DFT results

[r²SCAN+rVV10] orthorhombic Hg2NbS2 in Cmc21: share of sunlight that a flat surface absorbs = 55 %, plasmonic quality −ε1/ε2 at 633 nm = 0.00, reflectance at 633 nm = 43 %
[r2SCAN] orthorhombic BaPtAl2 in Cmcm: share of sunlight that a flat surface absorbs = 46 %, plasmonic quality −ε1/ε2 at 633 nm = 0.31, reflectance at 633 nm = 52 %, transmittance of daylight through a film 10 nm thick = 44 %, contrast of the reflectance between polarisations at 633 nm = 26 points
[r2SCAN] LuPt2In in Fm-3m: share of sunlight that a flat surface absorbs = 25 %, plasmonic quality −ε1/ε2 at 633 nm = 2.11, reflectance at 633 nm = 80 %, transmittance of daylight through a film 10 nm thick = 55 %, contrast of the reflectance between polarisations at 633 nm = 0 points, ratio of the second-greatest to the greatest of the three principal plasma energies = 1
[r2SCAN] orthorhombic BaGe in Cmcm: share of sunlight that a flat surface absorbs = 60 %, plasmonic quality −ε1/ε2 at 532 nm = 0.00, reflectance at 532 nm = 40 %, transmittance of daylight through a film 10 nm thick = 33 %, contrast of the reflectance between polarisations at 532 nm = 19 points
[r2SCAN] orthorhombic CaAuAl in Pnma: share of sunlight that a flat surface absorbs = 37 %, plasmonic quality −ε1/ε2 at 555 nm = 0.30, reflectance at 555 nm = 52 %, transmittance of daylight through a film 10 nm thick = 31 %, contrast of the reflectance between polarisations at 555 nm = 21 points
[r2SCAN] Y5Ga3 in C2/m: share of sunlight that a flat surface absorbs = 47 %, plasmonic quality −ε1/ε2 at 633 nm = 0.05, reflectance at 633 nm = 50 %, transmittance of daylight through a film 10 nm thick = 32 %, contrast of the reflectance between polarisations at 633 nm = 5 points, ratio of the second-greatest to the greatest of the three principal plasma energies = 0.66
[r2SCAN] orthorhombic KPtGe in Pnma: share of sunlight that a flat surface absorbs = 42 %, plasmonic quality −ε1/ε2 at 633 nm = 0.28, reflectance at 633 nm = 55 %, transmittance of daylight through a film 10 nm thick = 35 %, contrast of the reflectance between polarisations at 633 nm = 11 points
[r2SCAN] tetragonal CaMg2Pd2 in I4/mmm: share of sunlight that a flat surface absorbs = 29 %, plasmonic quality −ε1/ε2 at 633 nm = 1.30, reflectance at 633 nm = 74 %, transmittance of daylight through a film 10 nm thick = 40 %, contrast of the reflectance between polarisations at 633 nm = 5 points, ratio of the second-greatest to the greatest of the three principal plasma energies = 0.82
[r²SCAN+rVV10] tetragonal YCo2B2 in I4/mmm: share of sunlight that a flat surface absorbs = 47 %, plasmonic quality −ε1/ε2 at 633 nm = 0.00, reflectance at 633 nm = 51 %, transmittance of daylight through a film 10 nm thick = 32 %, contrast of the reflectance between polarisations at 633 nm = 0 points, ratio of the second-greatest to the greatest of the three principal plasma energies = 0.77
[r2SCAN] tetragonal CaTl2Pb in P4/mmm: share of sunlight that a flat surface absorbs = 18 %, plasmonic quality −ε1/ε2 at 633 nm = 1.42, reflectance at 633 nm = 79 %, transmittance of daylight through a film 10 nm thick = 27 %, contrast of the reflectance between polarisations at 633 nm = 6 points
[r2SCAN] rhombohedral Cs2MoAs2 in R-3: share of sunlight that a flat surface absorbs = 68 %, transmittance of daylight through a film 200 nm thick = 1 %, ratio of the second-greatest to the greatest of the three principal plasma energies = 0.29, reflectance at 555 nm = 33 %, plasmonic quality −ε1/ε2 at 555 nm = 0.00, contrast of the reflectance between polarisations at 555 nm = 4 points
[r2SCAN] tetragonal Li2Cd3PbBi4 in P4/mmm: share of sunlight that a flat surface absorbs = 12 %, plasmonic quality −ε1/ε2 at 633 nm = 2.20, reflectance at 633 nm = 87 %, transmittance of daylight through a film 10 nm thick = 23 %, contrast of the reflectance between polarisations at 633 nm = 4 points, ratio of the second-greatest to the greatest of the three principal plasma energies = 1
[r2SCAN] hexagonal SrAlSi in P63/mmc: share of sunlight that a flat surface absorbs = 58 %, plasmonic quality −ε1/ε2 at 300 nm = 0.33, reflectance at 300 nm = 52 %, transmittance of daylight through a film 10 nm thick = 43 %, contrast of the reflectance between polarisations at 300 nm = 27 points, ratio of the second-greatest to the greatest of the three principal plasma energies = 1
[r2SCAN] tetragonal LiSrBi2I in P4/nmm: share of sunlight that a flat surface absorbs = 35 %, plasmonic quality −ε1/ε2 at 633 nm = 3.31, reflectance at 633 nm = 68 %, transmittance of daylight through a film 10 nm thick = 81 %
[r2SCAN] hexagonal PbNbSe2 in P-6m2: share of sunlight that a flat surface absorbs = 53 %, plasmonic quality −ε1/ε2 at 633 nm = 0.00, reflectance at 633 nm = 39 %
[r2SCAN] tetragonal Sc2Sn7 in I-4m2: share of sunlight that a flat surface absorbs = 25 %, plasmonic quality −ε1/ε2 at 633 nm = 0.76, reflectance at 633 nm = 73 %, transmittance of daylight through a film 10 nm thick = 19 %, contrast of the reflectance between polarisations at 633 nm = 2 points, ratio of the second-greatest to the greatest of the three principal plasma energies = 1
[r²SCAN+rVV10] NaTa2Nb2O6 in P4/mmm: share of sunlight that a flat surface absorbs = 62 %, plasmonic quality −ε1/ε2 at 633 nm = 0.00, reflectance at 633 nm = 35 %
[r2SCAN] YCo2Si2 in I4/mmm: share of sunlight that a flat surface absorbs = 45 %, plasmonic quality −ε1/ε2 at 633 nm = 0.19, reflectance at 633 nm = 49 %, contrast of the reflectance between polarisations at 633 nm = 23 points, ratio of the second-greatest to the greatest of the three principal plasma energies = 0.68
[r2SCAN] tetragonal Y2Pt2In in P4/mbm: share of sunlight that a flat surface absorbs = 40 %, plasmonic quality −ε1/ε2 at 633 nm = 0.03, reflectance at 633 nm = 52 %, transmittance of daylight through a film 10 nm thick = 28 %
[r²SCAN+rVV10] monoclinic AgO in C2/c: share of sunlight that a flat surface absorbs = 54 %, plasmonic quality −ε1/ε2 at 633 nm = 0.00, reflectance at 633 nm = 40 %, contrast of the reflectance between polarisations at 633 nm = 39 points
[r2SCAN] orthorhombic TaFeP in Pnma: share of sunlight that a flat surface absorbs = 44 %, plasmonic quality −ε1/ε2 at 633 nm = 0.00, reflectance at 633 nm = 57 %, transmittance of daylight through a film 10 nm thick = 17 %, contrast of the reflectance between polarisations at 633 nm = 7 points
[r2SCAN] trigonal SrTiTa2S6 in P-31m: share of sunlight that a flat surface absorbs = 60 %, plasmonic quality −ε1/ε2 at 633 nm = 0.00, reflectance at 633 nm = 38 %, transmittance of daylight through a film 10 nm thick = 73 %, contrast of the reflectance between polarisations at 633 nm = 28 points, mean ε2 of the transitions between bands from 800 to 2500 nm = 7.7
[PBEsol] HfW2B4 in Immm, wavelength: 450, thickness: 10: share of sunlight that a flat surface absorbs = 37 %, transmittance of daylight through a film 10 nm thick = 19 %, width of the hyperbolic range of photon energy = 0.00 eV, contrast of the reflectance between polarisations at 450 nm = 11 points
[r2SCAN] K3BaMgSi in P4/nmm: share of sunlight that a flat surface absorbs = 56 %, plasmonic quality −ε1/ε2 at 633 nm = 0.06, reflectance at 633 nm = 28 %, transmittance of daylight through a film 10 nm thick = 68 %, contrast of the reflectance between polarisations at 633 nm = 14 points, mean ε2 of the transitions between bands from 800 to 2500 nm = 6.7